DFT-PBEsol gives the (1 0 1) face of tetragonal PdNi₄ intermetallic (I4/mmm) (thickness t = 10.1 Å) a density of states within about 0.2 eV of the Fermi energy of 1.705 states/eV per atom, an electron spin polarization in an energy window around EF of -77.32 % and a maximum atom-resolved spin moment of 0.823 μ_B.

hybrid DFT (HSE06) predicts that the (1 1 0) face of tetragonal MoRhPt intermetallic (I4mm) (thickness t = 5.8 Å) has a density of states within about 0.2 eV of the Fermi energy of 0.825 states/eV per atom.

r²SCAN+SOC gives cubic SrLaAgIn intermetallic (F4̄3m) a density of states within about 0.2 eV of the Fermi energy of 0.711 states/eV per atom and an average Fermi velocity of 4.116 10⁵ m/s.

DFT (LDA) gives a two-dimensional crystal of rhombohedral VSb₃Se₈ (R3̄m) (number of layers: 1) a density of states within about 0.2 eV of the Fermi energy of 0.429 states/eV per atom and a maximum atom-resolved spin moment of 0.882 μ_B.

BEEF-vdW predicts that rhombohedral CaLa₂Ir intermetallic (R3̄m) has a density of states within about 0.2 eV of the Fermi energy of 1.078 states/eV per atom and an average Fermi velocity of 2.848 10⁵ m/s.

DFT-PBEsol predicts that the (101) surface of CaLaCo4As4 (P4/mmm) (14.8 Å film) has a density of states within about 0.2 eV of the Fermi energy of 0.649 states/eV per atom, an electron spin polarization in an energy window around EF of 11.22 % and a maximum atom-resolved spin moment of 0.741 μ_B.

DFT (r2SCAN) gives the (112̄0) face of hexagonal ordered Hf₀.₅Zr₀.₅B₂ (P6/mmm) (thickness t = 4.7 Å) a density of states within about 0.2 eV of the Fermi energy of 0.361 states/eV per atom.

hybrid DFT (HSE06) gives the (1 1 0) face of tetragonal CoNi₄ intermetallic (I4/m) (thickness t = 3.9 Å) a density of states within about 0.2 eV of the Fermi energy of 0.210 states/eV per atom, an electron spin polarization in an energy window around EF of -10.40 % and a maximum atom-resolved spin moment of 2.158 μ_B.